PET-MAD-S 1.6 (machine-learned potential) run on Sc₅Au (C2/m, monoclinic) finished: lowest zone-centre optic mode frequency (negative when imaginary) = 62.77 cm⁻¹
PBEsol run on HfZr2GeO8 (P-42m) finished: lowest zone-centre optic mode frequency (negative when imaginary) = 125.0 cm⁻¹, ε_∞ (isotropic average) = 5.206, orientationally averaged refractive index in the long-wavelength limit = 2.282, birefringence Δn (n_e − n_o) = -0.010
r2SCAN run on Cd₄SSe₃ (R3m, rhombohedral) finished: lowest zone-centre optic mode frequency (negative when imaginary) = 27.79 cm⁻¹, lattice thermal conductivity at 300 K, averaged over x, y and z = 7.332 W/(m K), in-plane (⊥ c) lattice thermal conductivity at 300 K = 7.258 W/(m K), orientation-averaged phonon thermal conductivity at 300 K for isotopically pure material = 7.529 W/(m K)
PBEsol run on Sc2InGaO6 (P-3m1) finished: lowest zone-centre optic mode frequency (negative when imaginary) = 67.26 cm⁻¹, ε_∞ (isotropic average) = 4.798, orientationally averaged refractive index in the long-wavelength limit = 2.191, birefringence Δn (n_e − n_o) = -0.054
MACE-MPA-0 (machine-learned potential) run on Ba2CdCu (R3m) finished: lowest zone-centre optic mode frequency (negative when imaginary) = 49.83 cm⁻¹
LDA run on Cd₂HgSTe₂ (I4̄m2, tetragonal) finished: lowest zone-centre optic mode frequency (negative when imaginary) = 18.47 cm⁻¹
PBEsol run on Zr₂PdNi₃In₂ (P4̄m2, tetragonal) finished: lowest zone-centre optic mode frequency (negative when imaginary) = 61.76 cm⁻¹, phonon resistivity ρ_ph perpendicular to c at T = 300 K = 63.61 μΩ·cm, phonon-limited resistivity along the c axis at 300 K = 67.65 μΩ·cm, electron-phonon mass enhancement parameter λ = 0.849, electron mean free path at 300 K = 1.974 nm
r2SCAN run on LiGaGeSeS3 (P1) finished: lowest zone-centre optic mode frequency (negative when imaginary) = 86.47 cm⁻¹, ε_∞ (isotropic average) = 5.081, orientationally averaged refractive index in the long-wavelength limit = 2.254